Computed values

r2SCAN meta-GGA gives MgRhSb (Pnma) an E_f of -0.5 eV per atom.
DFT-LDA predicts that Ti2CBi2 (R-3m) has an E_f of -0.5 eV per atom.
r2SCAN+rVV10 gives the hafnium telluride Hf2Te (I4/mmm) an E_f of -0.4 eV per atom.
DFT (PBE) predicts that the zirconium tin carbide Zr2Sn2C (R-3m) has an E_f of -0.6 eV per atom.